First-principles data

Crystal & Symmetry & System & Theory & Remark & Magnetic moment per atom [μB/atom] \\
\hline
(110)-oriented TaMn2Ge surface & Fm-3m & 4.2 Å thick layer & GGA-PBEsol & - & 0.75 \\
Mn2GeI6 & P-31m & two-dimensional crystal, 2 ML & rVV10 & not the ground state & 1.11 \\